First-principles data

At the RPBE on rescaled r2SCAN geometries level, the bound vacancy–chlorine pair in gold (Au) (Fm-3m, #225) (Cl coordinated by 12 Au, vacancy formation energy included, Cl from HCl releasing H2) (remark: not checked against measurements) shows a solution energy (without zero-point energy) of 2.22 eV and a solution energy (with zero-point energy from r2SCAN) of 2.20 eV.

At the PBEsol on r2SCAN geometries level, interstitially incorporated Nb in amorphous TiB2 (starting positions at the largest voids, after relaxation, mean over sites) (remark: not checked against measurements; a learned potential made the glass; the glass settled further at some sites; an estimate, as the glass settled further at some sites) shows a solution energy (against bulk Nb) of -1.35 eV.

According to PBEsol on r2SCAN geometries, a substitutional Sc impurity at the Si site in tantalum disilicide (TaSi2) (P6222, #180) (remark: not checked against measurements) has a solution energy (against bulk Sc and bulk Si) of 1.50 eV.

According to r2SCAN+rVV10 on r2SCAN geometries, an extra Ru atom in amorphous TeO2 (charge -1, Fermi level at mid-gap, mean over cells' lowest sites) (remark: not checked against measurements; a learned potential made the glass) has a solution energy (against bulk Ru) of 1.71 eV and a solution energy (against a free Ru atom) of -4.97 eV.

At the PBEsol on r2SCAN geometries level, a substitutional Os impurity at the Mo site in molybdenum disilicide (MoSi2) (I4/mmm, #139) (Δμi ≤ 0 and vacancy E_f ≥ 0 as the only bounds on the rich limits, no limits from other compounds) (remark: not checked against measurements; may not be converged with the cell's size) shows a solution energy (Mo-rich, Os from bulk Os) of 0.87 eV and a solution energy (Si-rich, Os from bulk Os) of -0.93 eV.

At the RPBE on r2SCAN geometries level, a substitutional Ir impurity at the Ti site in RuTi (Pm-3m, #221) (Δμi ≤ 0 and vacancy E_f ≥ 0 as the only bounds on the rich limits, no limits from other compounds) (remark: not checked against measurements) shows a solution energy (Ru-rich, Ir from bulk Ir) of 0.93 eV and a solution energy (Ti-rich, Ir from bulk Ir) of 2.41 eV.

At the RPBE on r2SCAN geometries level, a substitutional Pd impurity at the N site in Ti2AlN (P63/mmc, #194) (remark: not checked against measurements) shows a solution energy (against bulk Pd and N2) of 7.00 eV.

At the r2SCAN meta-GGA level, a substitutional Sb impurity at the Al site in ScAl (Pm-3m, #221) (Δμi ≤ 0 and vacancy E_f ≥ 0 as the only bounds on the rich limits, no limits from other compounds) (remark: not checked against measurements) shows a solution energy (Sc-rich, Sb from bulk Sb) of -0.68 eV and a solution energy (Al-rich, Sb from bulk Sb) of 0.30 eV.

According to RPBE on r2SCAN geometries, a substitutional Sn impurity at the Hf site in hafnium diboride (HfB2) (P6/mmm, #191) (Δμi ≤ 0 and vacancy E_f ≥ 0 as the only bounds on the rich limits, no limits from other compounds) (remark: not checked against measurements; may not be converged with the cell's size) has a solution energy (Hf-rich, Sn from bulk Sn) of 6.87 eV and a solution energy (B-rich, Sn from bulk Sn) of 3.93 eV.

According to RPBE on r2SCAN geometries, a substitutional Mo impurity at the Zr site in zirconium carbide (ZrC) (Fm-3m, #225) (remark: not checked against measurements) has a solution energy (against bulk Mo and bulk Zr) of 1.92 eV.

According to r2SCAN meta-GGA, a substitutional Li impurity at the Zr site in zirconium disilicide (ZrSi2) (Cmcm, #63) (remark: not checked against measurements) has a solution energy (against bulk Li and bulk Zr) of 2.46 eV.

According to r2SCAN meta-GGA, a substitutional Ir impurity at the Ti site in titanium carbide (TiC) (Fm-3m, #225) (Δμi ≤ 0 and vacancy E_f ≥ 0 as the only bounds on the rich limits, no limits from other compounds) (remark: not checked against measurements) has a solution energy (Ti-rich, Ir from bulk Ir) of 2.50 eV and a solution energy (C-rich, Ir from bulk Ir) of 1.70 eV.

At the r2SCAN meta-GGA level, Rh on Nb's site in Nb2N (P-31m) (rich limits set by the pure elements or spontaneous vacancies, ignoring other compounds) (remark: not checked against measurements) shows a solution energy (Nb-rich, Rh from bulk Rh) of 2.16 eV and a solution energy (N-rich, Rh from bulk Rh) of 0.58 eV.

According to PBEsol on rescaled r2SCAN geometries, one C atom captured by the Si monovacancy in tungsten disilicide (WSi2) (I4/mmm, #139) (C with 1 Si and 4 W neighbors, incl. Si vacancy formation, μ_C from CH4 with H2 as product, μ_Si from pure Si) (remark: not checked against measurements; vacancy energies converge slowly with the cell's size in this crystal) has a solution energy (without zero-point energy) of 5.10 eV and a solution energy (with zero-point energy from r2SCAN) of 4.51 eV.

According to rev-vdW-DF2 on r2SCAN+rVV10 geometries, one CO2 molecule in As2Se3 with an amorphous structure (site of lowest insertion energy in one supercell, nearest atom of the unperturbed glass 3.07 Å from its center, tightest contact O–Se 3.29 Å) (remark: not checked against measurements; a learned potential made the glass) has a solution energy (from the free gas, negative if bound) of -0.36 eV.

According to optB86b-vdW on r2SCAN geometries, a substitutional Si impurity at the N site in tantalum nitride (TaN) (P-62m, #189) (Δμi ≤ 0 and vacancy E_f ≥ 0 as the only bounds on the rich limits, no limits from other compounds) (remark: not checked against measurements; may not be converged with the cell's size) has a solution energy (Ta-rich, Si from bulk Si) of 3.75 eV and a solution energy (N-rich, Si from bulk Si) of 6.43 eV.